DFT results

## AlAs2B3P2 (P3m1), biaxially strained by +2% in the (0001) plane, cell otherwise fixed
r2SCAN results
average nearest-neighbor distance ⟨dNN⟩: 2.073 Å
shortest bond length from B to its first coordination sphere: 1.990 Å
maximum first-shell B–neighbour separation r_max: 2.127 Å

## CaF6Pb (R-3)
PBEsol results
remark: doubtful: it relaxed to a cell whose proportions differ from the given one's by over 8%
incompressibility: 7 GPa

## K2NiF4-type Ba2O4Zr
r2SCAN results
calculated bandgap: 3.62 eV

## SiTi2Zn (P4/mmm)
r2SCAN results
formation energy from the elements: -0.41 eV atom⁻¹

## Ag4CaPd2 (I4/mmm)
r2SCAN results
volume: 18.5 A^3/atom

## Br5Rb2STa (I4mm)
r2SCAN results
remark: without LO-TO splitting
ω_max(Γ): 476 cm-1

## GeSi3Ti4Y4 (I4mm)
HSE03 results
average DOS within approximately ±0.4 eV of the Fermi level: 0.775 states/eV per atom

## CsNa2S2SbSe2 (Fmm2)
PET-OMat-S (machine-learned potential) results
volume: 32.8 A^3/atom